Calculated properties

Q: What does rev-vdW-DF2 give for MoOCl4 adsorbed on Si-terminated tetragonal MoSi2(112) precovered with 3.2 N(CH3)2 per nm² (1.24 nm² cell) (remark: this method missed its lab check on clean surfaces; the surface itself rearranges; it may split as it lands)?
A: The shift in adsorption energy vs. the clean surface (positive if weaker) is 0.32 eV.

Q: What does HSE06 on r²SCAN geometries give for an H atom (of a hydroxyl; nearest O at 0.983 and 1.90 Å; its O has In at 2.13 Å (which has 5 O), In at 2.16 Å (5 O)) at interstitial H (charge -1; as a hydroxyl; nearest metals In at 2.4 Å, In at 2.7 Å, In at 2.7 Å, In at 3.0 Å and Ga at 3.2 Å) in amorphous In-Ga-Zn oxide (In:Ga:Zn = 3:1:1) (remark: such values missed their lab check, which had only other elements; a learned potential made the glass; the structure isn't a minimum in HSE06; it may ionize in a larger cell; metals trap two of the electrons, and in HSE06 such forms are almost never as stable as charge +1)?
A: The quadrupolar coupling C_Q(²H) is 0.245 MHz and the EFG asymmetry parameter η is 0.06.

Task: estimate the r²SCAN on r²SCAN+rVV10 geometries result for a Cl atom (bonded to Mo) of intact adsorbed MoCl5 on CoSi2(111) (bare, Si-Co-Si termination) (θ = 0.91 nm⁻²) (remark: at best metastable, as a reacted form is lower; a charge-transfer final state, so the main line may lie higher).
Answer: final-state partial charge on Cl from Bader analysis, including the charge of the core hole 0.01 e, local spin moment m_s(Cl) with the core hole present 0.03 μ_B and extra electrons in the adsorbate's Bader volumes with the core hole relative to the ground state (overestimate of charge transfer) 0.84

Q: What does RPBE//r²SCAN+rVV10 give for the reaction GaCl3(g) + NH2* → NH(GaCl2)* + HCl(g) (exchange with a surface group; the two bonds swap partners) at a surface Ga atom on otherwise bare GaN(10-10) (N-H at a neighbouring site, 1.32 nm² periodic surface cell) (remark: not checked against measurements; the saddle covers only part of the step)?
A: The activation barrier relative to the adsorbed state is 1.87 eV and the transition-state energy relative to the separated reactants is 0.24 eV.

Task: estimate the r²SCAN+rVV10 with HSE06 band edges result for a silicon-for-sulfur substitution in ordered GeSe0.25S0.75 in P-1, #2 (chemically ordered alloy, 2i position with 3 germanium neighbours averaging 2.44 Å away, growth most favourable to incorporation there, silicon and sulfur chemical potentials of -1.06 and -0.6 eV with respect to their elemental values) (remark: not checked against measurements).
Answer: formation energy E_f of the defect with charge -2 for a Fermi level at the top of the valence band 4.44 eV and energy of defect formation with the Fermi level at the gap centre 2.83 eV

Task: estimate the PBE0-D3(BJ)/SMD//B3LYP-D4 result for the aqueous cleavage of the Si-N bond of Si(NH2)F2-N(SiH3)2 (a cluster model of silicon nitride) by HF2⁻ with NH4⁺ (3 further explicit waters, etchant at 1 mol/L, its parts already together, associative path) (remark: this method missed its lab check).
Answer: ΔG of the reactant complex vs. separated reactants (25 °C) 27.4 kJ/mol, Gibbs free energy of the first intermediate (adduct) relative to the separated reactants at 25 °C -1.0 kJ/mol, free energy of the hydrogen-transfer transition state TS2 with respect to the isolated reactants at 25 °C -1.5 kJ/mol, ΔG of the second intermediate vs. separated reactants (adduct, 25 °C) -22.4 kJ/mol, ΔG(isolated reactants → TS3) at 25 °C with the Si-F bond forming in TS3 -4.6 kJ/mol and relative free energy ΔG of the adduct INT3 at 25 °C with the separated reactants as reference -61.8 kJ/mol

Task: estimate the DFT (r2SCAN) result for N-decorated O vacancy near the interface of amorphous La2O3 on amorphous SiO2 (0.5 Å into the a-La2O3 from interface 1) (remark: one site in one model; the same calculation in HSE06 missed its lab check).
Answer: trap energy E_T − E_V for the +1/-1 transition, with respect to the a-La2O3 valence band 1.26 eV

Q: What does PBEsol on r²SCAN geometries give for a chromium-for-silicon substitution in TiSi2 in Fddd, #70 (chemical potentials bounded by the elemental phases or spontaneous vacancy formation, competing compounds not considered) (remark: not checked against measurements)?
A: The Cr impurity formation energy in the Ti-rich limit, referenced to bulk Cr is 1.11 eV and the Cr impurity formation energy in the Si-rich limit, referenced to bulk Cr is 2.12 eV.

Task: estimate the hybrid DFT (HSE06) result for Cu on Sb's site in BiSbTe3 in P2/m (an ordered alloy) (remark: a further charge may be stable; this method missed its lab check).
Answer: highest stable defect charge state 0.00 e and lowest value of q among the stable charge states -2 e

Q: What does PBEsol ΔSCF on r²SCAN+rVV10 geometries give for a C atom (in C5H16NSi2; bonded to 3 H and Si; one of 5 alike) of reacted SiMe3(NHSiMe3) (split into C5H16NSi2 (on Co) and CH3 (on Co)) on bare Co(0001) (coverage 0.68 per nm²) (remark: not checked against measurements; other products may be lower)?
A: The core-level C 1s binding-energy shift (relative to C bonded to 3 H and Si in gaseous SiMe3(NHSiMe3), after adding the adsorbate-free surface's work function) is -0.81 eV.

Task: estimate the DFT (r2SCAN) result for an Al dangling bond (backed by three N) with added NH2 near the interface of Si3N4 on the polar faces of Al0.25Ga0.75N (within Al0.25Ga0.75N at 0.7 Å from interface 1, formed by Si3N4 and the metal-polar (0001) surface of Al0.25Ga0.75N) (remark: one site in one model; the site was built around H, so may be tight; a lower structure may be missing; its depth differs with its charge; not checked against measurements).
Answer: passivation ΔE referenced to molecular N2 and H2, midgap Fermi level of Al0.25Ga0.75N, negative if exothermic -1.03 eV and passivation energy ΔE_pass with NH3 as precursor and 1/2 H2 as by-product (negative = exothermic), E_F at midgap of Al0.25Ga0.75N -0.04 eV

Task: estimate the DFT (r2SCAN) result for an O atom (bonded to 1 In and 2 Ga; 3.18 Å from the defect) at an O vacancy with one H 3.3 Å away (charge -1; as H on metal; the missing O was bonded to 1 In and 2 Ga; the metals nearest to the vacant site are In at 1.5 Å, Ga at 1.7 Å, Ga at 2.7 Å, Ga at 3.5 Å and In at 3.7 Å) in amorphous In-Ga-O with In:Ga = 1:1 (remark: such values missed their lab check; a learned potential made the glass; metals trap two of the electrons, and in HSE06 such forms are almost never as stable as charge +1).
Answer: nuclear quadrupole coupling constant C_Q of ¹⁷O 4.25 MHz and EFG asymmetry parameter η 0.78

Task: estimate the harmonic transition-state theory on r²SCAN+rVV10//rev-vdW-DF2 result for the surface reaction MoO2I2_ads → MoO2I_ads + I_ads on Mo(110) with 14.3 × 10¹⁴ cm⁻² of preadsorbed Al (1.12 nm² of surface per periodic cell) (remark: the same calculation in rev-vdW-DF2 missed its lab check on clean surfaces' barriers; it may split as it lands; may be too fast, as any rise to the separated fragments isn't counted).
Answer: log10 k_fwd (s⁻¹) at 200 °C 6.6, log10 k_fwd (s⁻¹) at 300 °C 7.5 and log10 k_fwd (s⁻¹) at 400 °C 8.2

Q: What does RPBE on r²SCAN geometries give for interstitial niobium (Nb_i) diffusion in WSi2 in I4/mmm, #139 (remark: not checked against measurements; may not be converged with the cell's size)?
A: The solution energy at the highest saddle point, relative to bulk Nb is 9.13 eV.

Q: What does binary-encounter-Bethe (BEB) theory on G0W0 levels//ωB97X-D3(BJ) give for gaseous SiFClBr2 (name: dibromochlorofluorosilane) (remark: not checked against measurements)?
A: The energy of the electron-impact ionisation cross-section maximum is 70 eV.

Q: What does r²SCAN on r²SCAN+rVV10 geometries give for a surface Ta atom (bonded to 5 N, and to N of the adsorbate; 0.7 Å below the adsorbate-free surface's top heavy atom) beside intact adsorbed trisilylamine on adsorbate-free cubic-phase TaN(100) with structural distortion (θ = 0.65 nm⁻²) (remark: the thin slab distorts; the surface is metastable, as it has a lower form; at best metastable, as a reacted form is lower; a bond of the surface opens)?
A: The initial-state Bader charge of Ta (no core hole) is 1.67 e and the final-state partial charge on Ta from Bader analysis, including the charge of the core hole is 1.16 e.

Task: estimate the hybrid DFT (HSE06) result for a tin-for-gallium substitution neighboring a missing gallium atom in zinc-blende GaAs in F-43m, #216 (charge 0, spin 1, about Cs symmetry, nucleus: Ga with 4 As at 2.44 to 2.47 Å, 2.44 Å from the atom with the most spin) (remark: probably depends on the cell's size; the isotropic part lacks core polarization).
Answer: principal value of A(⁶⁹Ga) closest to zero -20.6 MHz, intermediate-magnitude principal value of the ⁶⁹Ga hyperfine tensor -23.9 MHz and gallium-69 hyperfine parameter along the principal axis of strongest coupling -25.4 MHz

Q: What does r²SCAN+rVV10 give for Pt_5 cluster on the clean NiAl(110) surface (remark: this method missed its lab check; reactions weren't searched for, so a lower one may exist)?
A: The energy of the surface-bond-breaking configuration relative to the lowest-energy intact configuration is -0.67 eV.

Q: What does a mean-field microkinetic model on RPBE//rev-vdW-DF2 (worse than guessing on published processes) give for thermal atomic layer deposition of Rh on Rh(100) using [RhCl(PF3)2]2 and HCOOH (doses: 10 Pa for 2 s then 100 Pa for 10 s, with 5 s purges) (remark: this model missed its lab check; no growth of Rh; that may be false, as this functional puts deposition too far uphill)?
A: The net Rh growth per cycle at 100 °C is 0.00 atoms/nm² and the net Rh growth per cycle at 200 °C is 0.00 atoms/nm².

Q: What does r²SCAN + harmonic transition-state theory give for a Ge dangling bond back-bonded to three Si atoms near the SiO2/relaxed Si0.75Ge0.25(001) interface (0.5 Å into the Si0.75Ge0.25 from interface 2, total charge 0, reaction: Ge• + H2O → Ge-OH + H) (remark: one path at one site in one model; the released atom ends up bonded, not free; the reactants have a lower arrangement; only H's modes are counted; no tunnelling; not checked against measurements)?
A: The factor by which the forward reaction is faster with hydrogen than with deuterium at 125 °C is 5.8 and the factor by which the forward reaction is faster with hydrogen than with deuterium at 400 °C is 2.9.

Task: estimate the rev-vdW-DF2 result for the band of the umbrella of CH3 bonded to N (6 modes per cell) at the reacting site after the step N-H* + Hf(NMe2)4 → N-Hf(NMe2)3* + HNMe2 on NH2/NH-terminated β-Si3N4(10-10) (4.5 NH2 nm⁻², 4.5 NH nm⁻²) (cell covering 1.3 square nanometres) (remark: such values missed their lab check in r2SCAN+rVV10; the product may have lower forms).
Answer: harmonic vibrational frequency (intensity-weighted average) 1390 cm⁻¹

Task: estimate the DFT (r2SCAN) result for a cadmium-for-tin substitution in tetragonal rutile SnO2 (charge-state-specific ground-state geometry) (remark: not checked against measurements).
Answer: defect relaxation volume in charge state -2 at E_F = E_VBM 11.0 Å³, ΔV_rel (q = -2, E_F = E_C) -6.2 Å³, change in formation energy per unit tensile biaxial strain in the (001) plane for charge state -2 with the Fermi level at the valence band maximum -164 meV/% and strain coefficient of the formation energy for uniaxial stress along [100], tension positive, charge state q = -2, E_F = VBM -33 meV/%

Q: What does r²SCAN+rVV10 give for a surface O atom (bonded to 2 Hf; 0.1 Å below the adsorbate-free surface's top heavy atom) beside intact adsorbed SiMe3(NHSiMe3) on bare monoclinic HfO2(001) (coverage 0.95 per nm²) (remark: the surface is metastable, as it has a lower form; at best metastable, as a reacted form is lower; a bond of the surface opens)?
A: The shortest O–Hf bond is 1.94 Å and the length of the longest oxygen–hafnium bond is 2.03 Å.

Q: What does HSE06-D3(BJ)//r²SCAN+rVV10 with a CCSD(T) cluster correction give for the etch step (*Si)SiF3 + H2O(g) → *SiH + SiF3(OH)(g) (H2O breaking the last Si-Si back bond; once the site has reacted with 2 F2) on Si(110), with one F on each top Si atom (1.25 nm² cell) (remark: not checked against measurements)?
A: The E_ads of the reactant (negative if bound) is -0.21 eV.

Task: estimate the hybrid DFT (HSE06) result for in-plane C_Te + V_Te pair in a suspended 2H-MoTe2 monolayer (remark: such sites, shapes and spins missed their lab check).
Answer: nearest-neighbour C–Mo distance in charge state -1 1.96 Å, atomic charge of C by Bader partitioning, total charge -1 -1.04 e, nearest-neighbour C–Mo distance in charge state -2 1.92 Å and atomic charge of C by Bader partitioning, total charge -2 -1.06 e

Q: What does PBEsol on r²SCAN geometries give for a zinc-for-palladium substitution in Pd2Si in P-62m, #189 (most stable of the symmetry-inequivalent sites) (remark: not checked against measurements)?
A: The heat of solution of zinc (references: bulk Zn and bulk Pd) is 0.80 eV.

Task: estimate the TASK result for a Ge vacancy near the GeO2/Ge(001) interface (depth 2.1 Å in Ge (interface 1), site coordinated by 4 Ge) (remark: one site in one model; one charge is only metastable; the defect moves or rebonds away from this site; includes a wider rearrangement of the stack; not converged with the cell's size; the same calculation in HSE06 missed its lab check).
Answer: Fermi energy relative to the Ge VBM at which charge states -2 and -3 are equally stable 1.39 eV

Task: estimate the r²SCAN+rVV10 result for a single Ru adatom on bare anatase TiO2(101) (remark: a lower site may have been missed; it lies within the top layers, so is no ordinary adatom).
Answer: nearest-neighbor O distance at the lowest-energy site 2.02 Å, vertical adatom height in the most favourable adsorption site, referenced to the clean surface's outermost atom -0.10 Å, Bader charge at the most stable site 0.61 e and absolute value of the Hirshfeld-projected spin moment on the adatom, most stable site 0.00 μ_B

Task: estimate the PBEsol ΔSCF on HSE06 geometries result for a Zn atom (bonded to 3 O at 1.92 to 2.06 Å, 1 Zn at 2.44 Å and 1 In at 2.95 Å; 1.5 Å from the defect's centre; 5.4 Å into the amorphous In3GaZn2O8 from the interface) at an O vacancy (charge 0; 5.2 Å into the amorphous In3GaZn2O8 from the interface) in a stack of amorphous Al2O3 on amorphous In3GaZn2O8 (remark: atoms' shifts narrowly missed their lab check; one small model of the interface).
Answer: Zn 2p core-level shift (CLS) referenced to the same atom in the defect-free cell 0.12 eV, initial-state contribution to the Zn 2p core-level shift relative to the same atom without the defect 0.83 eV and final-state (screening) contribution to the Zn 2p binding energy shift relative to the same atom in the defect-free structure -0.71 eV

Task: estimate the PBEsol ΔSCF on HSE06 geometries result for a Ge atom (bonded to 1 Si at 2.41 Å and 2 Ge at 2.46 to 2.53 Å; 2.0 Å from the defect's centre; 4.8 Å into the Si0.5Ge0.5 from the interface) at a Ge vacancy (charge -1; spin moment 1 μB; 3.5 Å into the Si0.5Ge0.5 from the interface) in a stack of coherently strained Si0.5Ge0.5 on (001) silicon (remark: atoms' shifts narrowly missed their lab check; one small model of the interface; the mean of any spin-split line).
Answer: Ge 2p core-level shift (CLS) referenced to the same atom in the defect-free cell -0.69 eV

Task: estimate the PBE0-D3(BJ)/SMD//B3LYP-D4 result for the aqueous etch step in which H2O cleaves the Ge-Ge bond of GeH(GeH3)(OH)-GeH3 (cluster model of Ge) with assistance from NH3 (associative attack at 1 molar etchant, with 3 more water molecules included explicitly) (remark: this method missed its lab check; ωB97M-V's barriers for Ge and SiGe are far above those from measured etch rates).
Answer: Gibbs free energy barrier at 25 °C (largest rise from the reactants or any preceding minimum) 107.0 kJ/mol and log10(k_Eyring/s⁻¹) per bond at 25 °C with 1 mol/L etchant -6.0

Task: estimate the r²SCAN+rVV10 result for a 5-atom Mg cluster on Ru(0001) covered by a full monolayer of H in fcc hollow sites (most stable structure located, not reacted with the substrate) (remark: this method missed its lab check).
Answer: island binding energy per atom with respect to well-separated adatoms (> 0 if bound) 0.20 eV, E_detach (one atom to an isolated adatom) 0.28 eV, E_f/atom, referenced to the bulk metal -0.01 eV, per-atom atomisation energy of the adsorbed cluster into gas-phase atoms, leaving the clean slab 1.83 eV and reaction energy for dissociation into adsorbed fragments of 3 and 2 atoms 0.09 eV